{"formula": "orthorhombic nickel monosilicide", "sg": "Pnma", "case": "Cl trapped at a vacancy of Si, chlorine absorbed from gaseous Cl2 at a site bordered by 6 Ni, counting the cost of creating the vacancy by moving one Si to its elemental phase", "xc": "RPBE on rescaled r2SCAN geometries", "remark": "not checked against measurements", "heat of solution without zero-point correction [eV]": 2.69, "impurity solution energy after r2SCAN zero-point correction [eV]": 2.72}
{"formula": "gas-phase ligand-exchange reaction MoOCl3 + BH3 → MoH(O)Cl2 + BH2Cl", "xc": "transition-state theory with Eckart tunneling on ωB97M-V//ωB97X-D3(BJ)", "remark": "not checked against measurements; in ωB97M-V at 300 °C it's limited by collisions, so only an upper bound; overstated, as the saddle lies below the reactants", "decadic logarithm of the reaction rate constant in cm³ per molecule per second at 100 °C in the high-pressure limit": -9.2, "decadic logarithm of the reaction rate constant in cm³ per molecule per second at 200 °C in the high-pressure limit": -9.2, "decadic logarithm of the reaction rate constant in cm³ per molecule per second at 300 °C in the high-pressure limit": -9.4, "decadic logarithm of the reaction rate constant in cm³ per molecule per second at 400 °C in the high-pressure limit": -9.9}
{"formula": "B2 BePd", "sg": "Pm-3m", "case": "structure optimized with r2SCAN", "xc": "r2SCAN + Boltzmann transport with a constant relaxation time", "remark": "this method missed its lab check on Hall coefficients for a constant mean free path; the lattice has imaginary phonons at 295 K in one or more functionals; the mean Hall coefficient's sign depends on the scattering that is assumed", "295 K ordinary Hall coeff. (low field, − for electrons, + for holes) [×10⁻¹⁰ m³/C]": 0.622}
{"formula": "SiF2N(CH3)2 on Si-terminated hexagonal MoSi2(10-11)", "xc": "rev-vdW-DF2", "d_min(N–Si), adsorbate N to surface Si [Å]": 2.01, "d_min(Si–Mo), adsorbate Si to surface Mo [Å]": 2.48, "nearest-neighbour distance from adsorbate Si to surface Si [Å]": 2.75, "adsorbate C–N bond length [Å]": 1.49, "adsorbate N–Si bond length [Å]": 1.92, "largest Si-F bond length inside the adsorbate [Å]": 1.63}
{"formula": "Cl-terminated Si(100)-(2×1), one Cl per surface dimer atom", "case": "reaction Cl* + SiH3Me → H* + SiH2MeCl (SiH3Me = methylsilane), 1.18 nm² surface unit cell, gas-phase pressure of 10 Pa", "xc": "transition-state theory on rev-vdW-DF2//r2SCAN+rVV10", "remark": "this method missed its lab check on sticking probabilities", "log10 of the site-normalised net rate (s⁻¹) at 150 °C, parallel reactions not considered": -14.6, "log10 of the site-normalised net rate (s⁻¹) at 250 °C, parallel reactions not considered": -11.7, "log10 of the site-normalised net rate (s⁻¹) at 350 °C, parallel reactions not considered": -9.7, "log10 of the site-normalised net rate (s⁻¹) at 450 °C, parallel reactions not considered": -8.2}
{"formula": "bare Ru(0001) versus methylated amorphous SiO2 (a model of SiOCH), with 2.8 Si-CH3 and 1.4 OH per nm²", "case": "initial uptake of bis(ethylcyclopentadienyl)ruthenium after the inhibitor aniline (100 Pa; a full layer wherever it stays), precursor at 10 Pa", "xc": "transition-state theory on rev-vdW-DF2//r2SCAN+rVV10 (no better than guessing on published processes)", "remark": "this method missed its lab check on sticking probabilities; first steps on ideal surfaces, not a film's selectivity; one patch of a glass that a learned potential made; the slab may have a lower form; this approach missed its lab check on selectivity; uptake on Ru(0001) may be too high; uptake on SiOCH is rough", "log10 uptake rate on Ru(0001) minus log10 uptake rate on SiOCH at 250 °C": 17.7, "log10 uptake rate on Ru(0001) minus log10 uptake rate on SiOCH at 350 °C": 14.9}
{"formula": "bond cleavage in HCOOH* yielding CHOH* and O* on the (0001) facet of Ru after preadsorption of 1.3 C5H4Et per nm²", "case": "lateral cell area: 1.59 nm²", "xc": "harmonic transition-state theory on r2SCAN+rVV10//rev-vdW-DF2", "remark": "the same calculation in rev-vdW-DF2 missed its lab check on clean surfaces' barriers; any barrier to entering the layer is left out", "log10 of the reactive uptake coefficient at 300 °C, excluding site blocking by the layer": -1.4}
{"formula": "tetragonal lanthanum iridium germanide LaIr2Ge2", "sg": "P4/nmm", "case": "structure optimized with r2SCAN", "xc": "HSE06 + Boltzmann transport with a constant mean free path", "remark": "not checked against measurements", "[ρ(B) − ρ(0)]/ρ(0) (orbital, B ⊥ J, mean of three axes, Bλ = 100 T nm) [%]": 1.1, "[ρ(B) − ρ(0)]/ρ(0) (orbital, B ⊥ J, mean of three axes, Bλ = 1000 T nm) [%]": 50, "longitudinal orbital MR (three-axis average, field × mean free path = 100 T nm) [%]": 0.33, "longitudinal orbital MR (three-axis average, field × mean free path = 1000 T nm) [%]": 6.6}
{"formula": "gas-phase dissociative ionization e⁻ + RuCp(allyl) → Ru(allyl) + Cp⁺ + 2 e⁻", "xc": "r2SCAN-D4//ωB97X-D3(BJ)", "remark": "not checked against measurements", "thermochemical threshold at 0 K [eV]": 12.52}
{"formula": "a-InGaZnO4 (cooling rate 3 K/ps)", "case": "In atom (with a share of the trapped electrons; neighbours O at 2.18, 2.19, 2.30, 2.30 and 2.32 Å; nearest metal Ga at 3.15 Å; 3.68 Å from the defect) at interstitial H (charge -1; as a hydroxyl; nearest metals Ga at 2.4 Å, In at 2.5 Å, In at 2.8 Å, In at 3.2 Å and Zn at 3.3 Å)", "xc": "r²SCAN", "remark": "such values missed their lab check, which had only other elements; a learned potential made the glass; it may ionize in a larger cell; metals trap two of the electrons, and in HSE06 such forms are almost never as stable as charge +1; includes a lasting rearrangement of the glass", "C_Q (e²qQ/h) of ¹¹⁵In [MHz]": 111, "η (EFG)": 0.15}
{"formula": "SO2 adsorbed on a bare NiAl(110) slab", "case": "non-dissociative adsorption, θ = 1.08 nm⁻²", "xc": "r2SCAN+rVV10", "remark": "this method missed its lab check", "electronic adsorption energy ΔE_ads, exothermic negative [eV]": -2.45}
{"formula": "amorphous InZnO_x (In/Zn = 1/5)", "case": "Zn atom (bonded to 4 O at 1.92 to 2.13 Å) (the higher in coupling of 2 such), melt-quench model no. 2, without defects", "xc": "LAK on r2SCAN geometries", "remark": "such values missed their lab check; a learned potential made the glass", "C_Q(⁶⁷Zn) [MHz]": 29.2}